crystal & symmetry & method & average volume per atom [Å3/atom] \\
\hline
HfCu4Al3 & P4/mmm & PBEsol & 14 \\
In6GaP2As5 & R3m & r2SCAN & 27 \\